monoclinic TaPd2Au2 intermetallic (space group C2/m, No. 12) by DFT (r2SCAN) => formation energy -0.33 eV atom⁻¹
orthorhombic manganese scandium plutonium oxide (MnSc2PuO8) (space group Cmmm, No. 65) by DFT (r2SCAN) => formation energy -2.93 eV atom⁻¹
UHI2 (space group R3m) by r2SCAN+rVV10 => formation energy -1.04 eV atom⁻¹
monoclinic Sr2Cu2Ga3 intermetallic (space group C2/m, No. 12) by DFT (r2SCAN) => formation energy -0.32 eV atom⁻¹
CuAl2-type Zr2Rh by DFT (r2SCAN) => formation energy -0.58 eV atom⁻¹
Tl3PuS3 (space group P21/m) by r2SCAN+rVV10 => formation energy -1.05 eV atom⁻¹
RhCu5Au2 (space group I4/mmm) by DFT (r2SCAN) => formation energy -0.01 eV atom⁻¹
Cs6HgCl8 (space group R-3) by r2SCAN+rVV10 => formation energy -2.02 eV atom⁻¹